| Compound | Space group | Functional | ΔE$_{hull}$ [meV/atom] | Atomisation energy per atom [eV atom⁻¹] | Theoretical density [g/cm3] | measured |
|---|---|---|---|---|---|---|
| Al2 Se3 | #9 | r2SCAN+rVV10 | 5 | 4.11 | 3.91 | density = 3.91 g/cm³ (monoclinic); Al2 Se3 (phase not stated): cohesive energy = 3.93 eV per atom (heats of formation) |